Formula	Case	Theory	Remark	Total spin-up minus spin-down population of the Cd atoms [electrons]	Total spin-up minus spin-down population of the F atoms [electrons]	Total spin-up minus spin-down population of the Ga atoms [electrons]	Total spin-up minus spin-down population of the N atoms [electrons]
gallium(III) nitride	F_{N}-Cd_{Ga} associate, defect charge 0, electron spin 1/2, point symmetry ~C1	PBEsol on HSE06 geometries	this charge is never the stable one	0.10	0.11	0.38	0.41